First-principles data

compound	system	method	remark	result
vacuum-separated HfO2 (011) slab containing 8 cation layers and constructed from the monoclinic structure (space group P21/c)	both in-plane lattice parameters strained by +1.5%, bare faces	r²SCAN+rVV10	not checked against measurements; the k-mesh can miss a band edge	electron affinity measured from the bulk E_C to the mean of the two surface vacuum levels 1.75 eV
free-standing (100) slab of polar orthorhombic (Pca21) Hf0.5Zr0.5O2 with 6 cation layers	P ∥ c, alternating Hf/Zr planes, unpassivated	one-shot HSE06 on r²SCAN+rVV10 orbitals and geometries	not checked against measurements; the k-mesh can miss a band edge	electron affinity χ of the positively poled surface, referenced to the bulk conduction band minimum 2.83 eV; electron affinity from the bulk CBM at the negative polar surface 3.03 eV
free-standing (111) slab of polar orthorhombic (Pca21) ZrO2 with 5 cation layers	polar axis [001], 1 added O (peroxo) per side per 46 Å² cell	one-shot HSE06 on r²SCAN+rVV10 orbitals and geometries	not checked against measurements; it may have no barrier to the lower form; only metastable; the k-mesh can miss a band edge	electron affinity χ of the positively poled surface, referenced to the bulk conduction band minimum 1.68 eV; electron affinity from the bulk CBM at the negative polar surface 3.54 eV